DFT results

[r²SCAN] ScMgKF6 (P4mm): V/N = 15 Å3/atom